amorphous InGaZnO4 (cooled at 3 K/ps), Ga atom (bonded to 5 O; 1.60 Å from the defect) at an O vacancy holding one H (charge +1; as H on metal; the missing O was bonded to 3 Ga; nearest metals Ga at 1.6 Å, Ga at 2.1 Å, Ga at 2.7 Å, Ga at 2.8 Å and In at 3.3 Å); r2SCAN (remark: not checked against measurements; a learned potential made the glass; includes a lasting rearrangement of the glass; without the cell's charged background, about 0.2 eV higher per unit of positive charge; with the core hole its sign may differ); ΔEB(Ga 1s, initial state) with respect to the pristine-film Ga average: 0.38 eV; change in the atom's initial-state Ga 1s binding energy on introducing the defect: 0.06 eV